DFT results

An O atom (neighbours Zn at 2.09 Å (which has 4 O), In at 2.10 Å (4 O), In at 2.29 Å (6 O), In at 2.34 Å (6 O); H at 2.17 Å; 2.17 Å from the defect) at interstitial H (charge 0; as H on metal; nearest metals Zn at 1.7 Å, In at 2.1 Å, In at 2.7 Å, In at 3.1 Å and Ga at 3.3 Å) in InGaZnO$_{4}$ with an amorphous structure was studied in r²SCAN (remark: a learned potential made the glass; the structure isn't a minimum in HSE06; this form is never the stable one in HSE06), where its ¹⁷O isotropic hfcc equals -58.0 MHz, its smallest-magnitude principal component of the oxygen-17 hyperfine interaction equals -26.0 MHz, its principal ¹⁷O HFCC (middle in magnitude) equals -27.0 MHz and its largest-magnitude ¹⁷O A-tensor principal component equals -120 MHz.

An O atom (neighbours Zn at 1.91 Å (which has 3 O), Zn at 1.98 Å (4 O), Zn at 1.98 Å (4 O), Zn at 2.07 Å (4 O); 3.52 Å from the defect) at an O vacancy (charge +1; the missing O was bonded to 1 In and 2 Zn; nearest metals Zn at 1.9 Å, Zn at 1.9 Å, In at 2.3 Å, Zn at 2.8 Å and Zn at 3.1 Å) in amorphous 5:1:6 indium-gallium-zinc oxide was studied in LAK on r2SCAN geometries (remark: not checked against measurements; a learned potential made the glass; it may ionize in a larger cell; this form is never the stable one in HSE06), where its ¹⁷O isotropic hfcc equals -28.2 MHz, its smallest-magnitude principal component of the oxygen-17 hyperfine interaction equals -21.9 MHz, its principal ¹⁷O HFCC (middle in magnitude) equals -22.0 MHz and its largest-magnitude ¹⁷O A-tensor principal component equals -40.6 MHz.

An O atom (neighbours Zn at 1.89 Å (which has 3 O), Zn at 1.99 Å (4 O), In at 2.22 Å (4 O), In at 2.35 Å (6 O); 2.11 Å from the defect) at an O vacancy holding one H (charge 0; as H on metal; the missing O was bonded to 2 In and 2 Zn; nearest metals In at 1.9 Å, In at 2.2 Å, Zn at 2.3 Å, Zn at 2.5 Å and In at 3.5 Å) in amorphous 1:1:4 indium-gallium-zinc oxide was studied in HSE06 on r2SCAN geometries (remark: not checked against measurements; a learned potential made the glass; it may ionize in a larger cell; this form is never the stable one in HSE06), where its ¹⁷O isotropic hfcc equals -42.5 MHz, its smallest-magnitude principal component of the oxygen-17 hyperfine interaction equals -30.3 MHz, its principal ¹⁷O HFCC (middle in magnitude) equals -30.6 MHz and its largest-magnitude ¹⁷O A-tensor principal component equals -66.6 MHz.

Within HSE06 on r2SCAN geometries, an O atom (neighbours Ga at 1.88 Å (which has 5 O), Ga at 1.91 Å (3 O), Ga at 2.02 Å (5 O); 2.14 Å from the defect) at an O vacancy (charge +1; the missing O was bonded to 3 Ga; nearest metals Ga at 1.7 Å, Ga at 2.1 Å, Ga at 2.4 Å, Ga at 2.6 Å and Ga at 3.3 Å) in Ga$_{2}$O$_{3}$ with an amorphous structure (remark: not checked against measurements; a learned potential made the glass; this form is never the stable one in HSE06) is found to have a ¹⁷O isotropic hfcc of -51.8 MHz, a smallest-magnitude principal component of the oxygen-17 hyperfine interaction of -38.7 MHz, a principal ¹⁷O HFCC (middle in magnitude) of -39.2 MHz and a largest-magnitude ¹⁷O A-tensor principal component of -77.6 MHz.

An O atom (neighbours Ga at 1.87 Å (which has 3 O), Zn at 1.94 Å (4 O), Zn at 1.95 Å (3 O); 2.6 Å from the defect) at an O vacancy holding one H (charge 0; as H on metal; the missing O was bonded to 2 Ga and 1 Zn; nearest metals Zn at 1.9 Å, Ga at 2.0 Å, Ga at 2.0 Å, Zn at 2.5 Å and Ga at 3.3 Å) in amorphous Ga-Zn-O with Ga:Zn = 1:2 was studied in r²SCAN (remark: not checked against measurements; a learned potential made the glass; it may ionize in a larger cell; this form is never the stable one in HSE06), where its ¹⁷O isotropic hfcc equals -44.6 MHz, its smallest-magnitude principal component of the oxygen-17 hyperfine interaction equals -33.8 MHz, its principal ¹⁷O HFCC (middle in magnitude) equals -34.2 MHz and its largest-magnitude ¹⁷O A-tensor principal component equals -65.8 MHz.

An O atom (neighbours Zn at 1.89 Å (which has 3 O), Zn at 1.95 Å (4 O), Zn at 1.96 Å (4 O), Zn at 2.06 Å (4 O); 2.47 Å from the defect) at interstitial H (charge 0; as H on metal; nearest metals Zn at 1.8 Å, Zn at 1.9 Å, Zn at 2.2 Å, Zn at 2.6 Å and Zn at 2.8 Å) in amorphous Ga-Zn-O with Ga:Zn = 1:1 was studied in r²SCAN (remark: a learned potential made the glass; the structure isn't a minimum in HSE06; this form is never the stable one in HSE06), where its ¹⁷O isotropic hfcc equals -23.0 MHz, its smallest-magnitude principal component of the oxygen-17 hyperfine interaction equals -0.6 MHz, its principal ¹⁷O HFCC (middle in magnitude) equals -0.8 MHz and its largest-magnitude ¹⁷O A-tensor principal component equals -67.6 MHz.

Within LAK on r2SCAN geometries, an O atom (neighbours Ga at 1.94 Å (which has 3 O), Zn at 2.00 Å (4 O), Zn at 2.01 Å (4 O), In at 2.25 Å (6 O); 2.6 Å from the defect) at an O vacancy (charge +1; the missing O was bonded to 1 Ga and 3 Zn; nearest metals Ga at 1.7 Å, Zn at 2.1 Å, Zn at 2.4 Å, Zn at 2.7 Å and Zn at 3.3 Å) in amorphous 1:3:6 indium-gallium-zinc oxide (remark: not checked against measurements; a learned potential made the glass; this form is never the stable one in HSE06) is found to have a ¹⁷O isotropic hfcc of -119 MHz, a smallest-magnitude principal component of the oxygen-17 hyperfine interaction of -106 MHz, a principal ¹⁷O HFCC (middle in magnitude) of -106 MHz and a largest-magnitude ¹⁷O A-tensor principal component of -145 MHz.

Within r²SCAN, an O atom (neighbours In at 2.07 Å (which has 3 O), In at 2.08 Å (6 O), In at 2.13 Å (6 O); 3.4 Å from the defect) at an O vacancy holding one H (charge 0; as H on metal; the missing O was bonded to 3 In and 1 Zn; nearest metals Zn at 1.9 Å, In at 2.2 Å, In at 2.8 Å, In at 3.4 Å and Zn at 3.8 Å) in amorphous 1:1:2 indium-gallium-zinc oxide (remark: not checked against measurements; a learned potential made the glass; this form is never the stable one in HSE06) is found to have a ¹⁷O isotropic hfcc of -61.4 MHz, a smallest-magnitude principal component of the oxygen-17 hyperfine interaction of -43.7 MHz, a principal ¹⁷O HFCC (middle in magnitude) of -44.3 MHz and a largest-magnitude ¹⁷O A-tensor principal component of -96.1 MHz.

An O atom (neighbours In at 2.20 Å (which has 5 O), In at 2.21 Å (4 O), In at 2.24 Å (5 O), In at 2.27 Å (5 O); 2.66 Å from the defect) at an O vacancy (charge +1; the missing O was bonded to 4 In; nearest metals In at 2.0 Å, In at 2.3 Å, In at 2.4 Å, In at 2.8 Å and In at 4.0 Å) in amorphous In2O3 was studied in LAK on r2SCAN geometries (remark: not checked against measurements; a learned potential made the glass; it may ionize in a larger cell; this form is never the stable one in HSE06), where its ¹⁷O isotropic hfcc equals -74.4 MHz, its smallest-magnitude principal component of the oxygen-17 hyperfine interaction equals -64.9 MHz, its principal ¹⁷O HFCC (middle in magnitude) equals -65.3 MHz and its largest-magnitude ¹⁷O A-tensor principal component equals -93.0 MHz.

An O atom (neighbours Ga at 1.86 Å (which has 3 O), In at 2.20 Å (6 O), In at 2.21 Å (6 O), In at 2.40 Å (6 O); 3.1 Å from the defect) at an O vacancy (charge +1; the missing O was bonded to 1 In and 2 Ga; nearest metals Ga at 1.7 Å, In at 1.9 Å, Ga at 2.6 Å, Ga at 3.3 Å and In at 3.4 Å) in amorphous In-Ga-O with In:Ga = 1:1 was studied in r²SCAN (remark: not checked against measurements; a learned potential made the glass; this form is never the stable one in HSE06), where its ¹⁷O isotropic hfcc equals -23.6 MHz, its smallest-magnitude principal component of the oxygen-17 hyperfine interaction equals -16.4 MHz, its principal ¹⁷O HFCC (middle in magnitude) equals -16.5 MHz and its largest-magnitude ¹⁷O A-tensor principal component equals -37.7 MHz.

Within HSE06 on r2SCAN geometries, an O atom (neighbours Ga at 1.94 Å (which has 5 O), Ga at 1.97 Å (4 O), Zn at 2.09 Å (3 O), In at 2.20 Å (5 O); 2.48 Å from the defect) at an O vacancy (charge +1; the missing O was bonded to 1 Ga and 3 Zn; nearest metals Zn at 1.8 Å, Zn at 1.8 Å, Zn at 2.1 Å, Ga at 2.7 Å and In at 3.5 Å) in amorphous 1:2:1 indium-gallium-zinc oxide (remark: not checked against measurements; a learned potential made the glass; it may ionize in a larger cell; this form is never the stable one in HSE06) is found to have a ¹⁷O isotropic hfcc of -44.5 MHz, a smallest-magnitude principal component of the oxygen-17 hyperfine interaction of -39.2 MHz, a principal ¹⁷O HFCC (middle in magnitude) of -39.3 MHz and a largest-magnitude ¹⁷O A-tensor principal component of -55.0 MHz.

An O atom (neighbours Ga at 1.79 Å (which has 3 O), Ga at 1.99 Å (5 O), In at 2.14 Å (5 O); 2.1 Å from the defect) at an O vacancy (charge +1; the missing O was bonded to 2 Ga and 1 Zn; nearest metals Zn at 2.0 Å, Ga at 2.3 Å, Ga at 2.4 Å, Ga at 3.0 Å and In at 3.4 Å) in amorphous 1:3:2 indium-gallium-zinc oxide was studied in HSE06 on r2SCAN geometries (remark: not checked against measurements; a learned potential made the glass; this form is never the stable one in HSE06), where its ¹⁷O isotropic hfcc equals -70.0 MHz, its smallest-magnitude principal component of the oxygen-17 hyperfine interaction equals -57.0 MHz, its principal ¹⁷O HFCC (middle in magnitude) equals -58.0 MHz and its largest-magnitude ¹⁷O A-tensor principal component equals -97.0 MHz.